DFT results

At the r2SCAN level, the (001) surface of GdY15O24 (C2) (ending in YO3 over 2 Y and, on the other side, ending in YO2 over O, 2 Y, O, YO2, YO3 and GdY) shows a mean surface energy of 1.34 J/m², a filled surface states above valence top of 0.30 eV, an empty surface states below conduction bottom of 0.70 eV and a mean tensile surface stress averaged over directions of 0.3 N/m. According to r2SCAN, the (111) surface of Fe2RhPt (P4/mmm) (ending in Fe2RhPt over Fe2RhPt) has a work function of 4.8 eV. At the PBE0 level, Ge on Si's site next to interstitial O in beta-Si3N4 (P63/m) (remark: the host may rearrange around Ge_Si–O_i(-2); the host may rearrange around O_i(-2)) shows a binding energy (positive if they attract) (Ge_Si(0) + O_i(-2) → Ge_Si–O_i(-2)) of 0.17 eV. At the HSE06 level, a vacancy on the arsenic sublattice (VAs) in chalcopyrite Ga₀.₅Al₀.₅As (remark: further charges may be stable) shows a transition level above valence band (+3/+1) of 0.24 eV, a transition level below conduction band (+3/+1) of 1.84 eV, a transition level above valence band (+1/-1) of 1.05 eV, a transition level below conduction band (+1/-1) of 1.03 eV, a transition level above valence band (-1/-3) of 1.85 eV and a transition level below conduction band (-1/-3) of 0.23 eV.